{"formula": "monoclinic TaNbV3", "sg": "No. 8", "case": "pressure: 3 GPa", "xc": "hybrid DFT (HSE06)", "calculated E_gap [eV]": 0.00}